Calculated properties

[r²SCAN] CrNiF6 [R-3], Cl substituting for F, 1 in 24: a-axis lattice constant = 4.978 Å, length of lattice vector c = 13.27 Å, average distance from the dopant site to its 2 nearest neighbors = 2.204 Å, ΔV_atom/V_atom = 4.213 %
[MS-PBEl] AlIr3V2 [P4/mmm], Zn_Al center, site fraction 1/4 (remark: doubtful: it includes the strain energy of another functional's geometry): substitutional energy = 1.44 eV